Simulation summary

| Crystal | System | Theory | Remark | Result |
|---|---|---|---|---|
| pair of neutral O and Zn atoms in vacuum | lowest-energy state found, with respect to the isolated atoms | scalar-relativistic MP2 | not checked against measurements | pair interaction energy at an interatomic distance of 1.5 Å -1.529 eV; pair interaction energy at an interatomic distance of 1.6 Å -2.086 eV |
| pair of neutral B and As atoms in vacuum | lowest-energy state found, with respect to the isolated atoms | scalar-relativistic MP2 | not checked against measurements | pair interaction energy at an interatomic distance of 0.8 Å 73.48 eV; pair interaction energy at an interatomic distance of 0.9 Å 46.54 eV; pair interaction energy at an interatomic distance of 1 Å 29.15 eV; pair interaction energy at an interatomic distance of 1.1 Å 17.42 eV; pair interaction energy at an interatomic distance of 1.2 Å 9.515 eV; pair interaction energy at an interatomic distance of 1.3 Å 4.303 eV |
| pair of neutral Ar and Cu atoms in vacuum | lowest-energy state found, with respect to the isolated atoms | scalar-relativistic MP2 | not checked against measurements | pair interaction energy at an interatomic distance of 0.5 Å 1007.3 eV; pair interaction energy at an interatomic distance of 0.6 Å 544.9 eV; pair interaction energy at an interatomic distance of 0.7 Å 300.7 eV; pair interaction energy at an interatomic distance of 0.8 Å 176.0 eV; pair interaction energy at an interatomic distance of 0.9 Å 108.9 eV; pair interaction energy at an interatomic distance of 1 Å 69.85 eV |
| an isolated pair of neutral He and W atoms | lowest electronic state found, relative to the separate atoms | scalar-relativistic ωB97M-V | not checked against measurements; lacks spin-orbit coupling, which matters here | pair interaction energy at an interatomic distance of 0.6 Å 142.0 eV; pair interaction energy at an interatomic distance of 0.7 Å 84.25 eV; pair interaction energy at an interatomic distance of 0.8 Å 51.98 eV; pair interaction energy at an interatomic distance of 0.9 Å 32.81 eV; pair interaction energy at an interatomic distance of 1 Å 20.86 eV; pair interaction energy at an interatomic distance of 1.1 Å 13.10 eV |